Calculated properties

According to r2SCAN-D4//ωB97X-D3(BJ), the gas-phase dissociative electron attachment e⁻ + BMe(OH2) → B(OH2)⁻ (as loosely held pieces) + CH3 (remark: not checked against measurements) has a thermochemical threshold E_th(0 K) of -2.06 eV.
At the r2SCAN-D4//ωB97X-D3(BJ) level, the gas-phase dissociative electron attachment e⁻ + GeMe(NH2)3 → GeMe(NH2)2⁻ + NH2 (remark: not checked against measurements) shows a thermochemical threshold E_th(0 K) of 2.22 eV.
According to B2GP-PLYP-D3(BJ)//ωB97X-D3(BJ), F⁻ production by DEA to gas-phase PF2 with PF as the neutral fragment (remark: not checked against measurements) has a thermochemical threshold E_th(0 K) of 1.70 eV.
According to CCSD(T)//ωB97X-D3(BJ), the gas-phase ion-pair formation e⁻ + InH2(SMe) → InH2⁺ + SMe⁻ + e⁻ (remark: not checked against measurements) has a thermochemical threshold E_th(0 K) of 8.00 eV.
According to B2GP-PLYP-D3(BJ)//ωB97X-D3(BJ), I⁻ production by DEA to gas-phase SiCl3I with SiCl3 as the neutral fragment (remark: not checked against measurements) has a thermochemical threshold E_th(0 K) of 0.16 eV.
At the r2SCAN-D4//ωB97X-D3(BJ) level, H⁻ production by DEA to gas-phase GeH2(NH2) with GeH(NH2) as the neutral fragment (remark: not checked against measurements) shows a thermochemical threshold E_th(0 K) of 1.15 eV.
At the ωB97M-V//ωB97X-D3(BJ) level, the gas-phase dissociative ionization e⁻ + HfCl3(NEt2) → HfCl3 + NEt2⁺ (rearranged) + 2 e⁻ (remark: not checked against measurements) shows a thermochemical threshold E_th(0 K) of 9.32 eV.
At the B2GP-PLYP-D3(BJ)//ωB97X-D3(BJ) level, electron-impact ion-pair formation from gas-phase RuBr2(CO)3 producing RuBr2(CO)2⁻ and CO⁺ (remark: not checked against measurements) shows a thermochemical threshold E_th(0 K) of 12.19 eV.
At the r2SCAN-D4//ωB97X-D3(BJ) level, the gas-phase dissociative ionization e⁻ + BMe2(OSiMe3) → BMe(OSiMe3) + CH3⁺ + 2 e⁻ (remark: not checked against measurements) shows a thermochemical threshold E_th(0 K) of 14.13 eV.
At the r2SCAN-D4//ωB97X-D3(BJ) level, dissociative electron attachment to gas-phase MnO3Cl yielding MnO3⁻ + Cl (remark: not checked against measurements; the double hybrid and the other functionals disagree) shows a thermochemical threshold E_th(0 K) of -0.32 eV.
According to CCSD(T)//ωB97X-D3(BJ), dissociative electron attachment to gas-phase TaS2 yielding TaS⁻ + S (remark: not checked against measurements) has a thermochemical threshold E_th(0 K) of 3.94 eV.
According to CCSD(T)//ωB97X-D3(BJ), F⁻ production by DEA to gas-phase NbF2 with NbF as the neutral fragment (remark: not checked against measurements) has a thermochemical threshold E_th(0 K) of 3.37 eV.
According to B2GP-PLYP-D3(BJ)//ωB97X-D3(BJ), the gas-phase dissociative ionization e⁻ + Co(NMe2)2 → Co(NMe2)⁺ + NMe2 + 2 e⁻ (remark: not checked against measurements) has a thermochemical threshold E_th(0 K) of 9.40 eV.
At the PBE0-D3(BJ)//ωB97X-D3(BJ) level, the gas-phase DEA reaction e⁻ + IrO → Ir⁻ + O (remark: not checked against measurements; a ground state's spin is unsure) shows a thermochemical threshold E_th(0 K) of 3.16 eV.
According to B2GP-PLYP-D3(BJ)//ωB97X-D3(BJ), NCO⁻ formation from Hf(NCO)2 by gas-phase DEA with loss of neutral Hf(NCO) (remark: not checked against measurements) has a thermochemical threshold E_th(0 K) of 1.97 eV.
At the PBE0-D3(BJ)//ωB97X-D3(BJ) level, e + MoS3 → S + MoS2+ + 2e (dissociative ionization, gas phase) (remark: not checked against measurements; the double hybrid and the other functionals disagree) shows a thermochemical threshold E_th(0 K) of 12.29 eV.
At the ωB97M-V//ωB97X-D3(BJ) level, the Li⁺ + Cl + 2e⁻ channel of gas-phase LiCl electron ionization (remark: not checked against measurements) shows a thermochemical threshold E_th(0 K) of 10.19 eV.
At the r2SCAN-D4//ωB97X-D3(BJ) level, Cl⁻ formation from gaseous RhClBr by electron-induced ion-pair dissociation, leaving RhBr⁺ (remark: not checked against measurements) shows a thermochemical threshold E_th(0 K) of 8.39 eV.
According to r2SCAN-D4//ωB97X-D3(BJ), the gas-phase dissociative ionization e⁻ + (SiMe2OMe)2O → CH3Si(O)(CH3)OSi(CH3)2OCH3 + CH3⁺ + 2 e⁻ (parent molecule: 1,3-dimethoxytetramethyldisiloxane) (remark: not checked against measurements) has a thermochemical threshold E_th(0 K) of 13.77 eV.
At the PBE0-D3(BJ)//ωB97X-D3(BJ) level, the gas-phase dissociative ionization e⁻ + Ru(MeCp)H → Ru(MeCp) + H⁺ + 2 e⁻ (remark: not checked against measurements) shows a thermochemical threshold E_th(0 K) of 16.75 eV.
According to ωB97M-V//ωB97X-D3(BJ), the gas-phase dissociative electron attachment e⁻ + SiHCl2I → SiHClI + Cl⁻ (remark: not checked against measurements) has a thermochemical threshold E_th(0 K) of 1.07 eV.
At the B2GP-PLYP-D3(BJ)//ωB97X-D3(BJ) level, the EI fragmentation SnH2(SiH3) + e⁻ → [SiH3]⁺ + SnH2 + 2e⁻ (gas phase) (remark: not checked against measurements) shows a thermochemical threshold E_th(0 K) of 9.76 eV.
According to ωB97M-V//ωB97X-D3(BJ), the gas-phase dissociative electron attachment e⁻ + CoCl2(C2H4) → CoCl2⁻ + C2H4 (remark: not checked against measurements) has a thermochemical threshold E_th(0 K) of -2.00 eV.
According to B2GP-PLYP-D3(BJ)//ωB97X-D3(BJ), the electron-impact fragmentation of TiH2F2 gas into a rearranged TiH2F⁺ cation and the atomic anion F⁻ (remark: not checked against measurements) has a thermochemical threshold E_th(0 K) of 10.20 eV.